Within DFT-HSE06, CuNiTa (P-6m2) is found to have a computed band gap of 0.00 eV.
The (100) facet of Cu5Au (Cmmm) (11.0 Å thick film) was studied in DFT-PBEsol, where its computed band gap equals 0.00 eV.
The (010) facet of wolframite-type NbGaO4 (16.7 Å thick film) was studied in HISS+SOC, where its computed band gap equals 5.35 eV.
A (001)-oriented film of In3Au4Pd2 (with a thickness of about 8 Å, orientation given in the ordered crystal's own axes) was studied in WC, where its computed band gap equals 0.00 eV.
The (10-11) surface of Pd2NiGe4 (R-3m) (9.9 Å film) was studied in MGGAC, where its computed band gap equals 0.00 eV.
Within vdW-DF3-opt2, HfZr2S6 (R-3) is found to have a computed band gap of 0.99 eV.
In5AlGa4P4Sb6 (Cm) was studied in DFT-HSE06, where its computed band gap equals 0.55 eV.
Within DFT-r2SCAN, the (010) facet of FeSbSe (P21/c) (9.0 Å thick film) is found to have a computed band gap of 0.00 eV.
The (100) facet of Al2MgBaSi (Imm2) (9.0 Å thick film) was studied in DFT-HSE06, where its computed band gap equals 0.00 eV.
Sn3GeSi9C (Cm) was studied in DFT (LDA), where its computed band gap equals 0.00 eV.
Within HSE06+D3(BJ), Sn2ZrHf2S10 (Cm) is found to have a computed band gap of 1.30 eV.
Within DFT-HSE06, Y3GaCu4O8 (C2/m) is found to have a computed band gap of 2.72 eV.
SnCsF2Br (Cm) was studied in DFT-HSE06, where its computed band gap equals 3.80 eV.
The (010) facet of Hf3PTe3 (P21/m) (5.7 Å thick film) was studied in vdW-DF-cx, where its computed band gap equals 0.00 eV.
Within vdW-DF-C09, the (110) facet of Al7Ag3 (C2/m) (11.5 Å thick film) is found to have a computed band gap of 0.00 eV.
Within HSE12+SOC, the (110) facet of Ta2Ca2O7 (C2/m) (16.3 Å thick film) is found to have a computed band gap of 6.14 eV.
The (110) facet of KO (Cmce) (9.6 Å thick film) was studied in HISS, where its computed band gap equals 3.12 eV.
A (111)-oriented film of ZrRb2Br6 (with a thickness of about 12 Å, orientation given in the ordered crystal's own axes) was studied in HISS, where its computed band gap equals 4.47 eV.
A (311)-oriented film of Ag (t ≈ 10 Å, outermost Ag atoms replaced with Pt) was studied in DFT-HSE06, where its computed band gap equals 0.00 eV.
The (11-20) facet of CuPt3 (R-3m) (8.2 Å thick film) was studied in DFT-HSE06, where its computed band gap equals 0.00 eV.
Y6S3Te5Se (Cm) was studied in r2SCAN+D3(BJ), where its computed band gap equals 1.61 eV.
The (110) facet of GeSi2 (I41/amd) (5.5 Å film with H-terminated surfaces) was studied in HISS (remark: doubtful: the cells may differ in a second way, such as a distortion that only some of them made, so their differences needn't come from the stated change), where its computed band gap equals 2.95 eV.
The (100) facet of TaTiScO6 (P42nm) (9.4 Å thick film) was studied in DFT-r2SCAN, where its computed band gap equals 3.25 eV.
Within DFT-HSE06, the (101) facet of RhCaAsF (P4/nmm) (10.8 Å thick film) is found to have a computed band gap of 0.00 eV.
Within HSE12s, the (11-20) facet of SnInAg (R3m) (8.4 Å thick film) is found to have a computed band gap of 0.00 eV.
Within DFT-PBEsol, the (110) facet of L10 NiFe (10.5 Å thick film) is found to have a computed band gap of 0.00 eV.
Ni8Pd2Al5Ga (I4/mmm) was studied in DFT-r2SCAN, where its computed band gap equals 0.00 eV.
Within DFT-HSE06, the (100) facet of HfBa2Se4 (I4/mmm) (5.1 Å thick film) is found to have a computed band gap of 2.46 eV.
Within r2SCAN+rVV10, the (100) facet of NiTiHfSi2 (I-4m2) (3.8 Å thick film) (remark: doubtful: the gap is so narrow that the bands may be crossed or inverted) is found to have a computed band gap of 0.06 eV.
The (100) facet of Ir8Mo (I4/mmm) (8.1 Å thick film) was studied in DFT-HSE06, where its computed band gap equals 0.00 eV.
Cd3SnSe4 (I-42m) was studied in HISS, where its computed band gap equals 1.75 eV.
Within DFT-HSE06, the (110) facet of MoWNbTa (P4mm) (11.3 Å thick film) is found to have a computed band gap of 0.00 eV.